First-principles data

cyclo[CH(O)CHCHCHCHCH] adsorbed on W(110); rev-vdW-DF2; nearest surface W distance from adsorbate O: 2.12 Å; nearest surface W distance from adsorbate C: 2.18 Å; d(O–C) in the adsorbate: 1.49 Å; maximum C–C bond distance in the adsorbate: 1.52 Å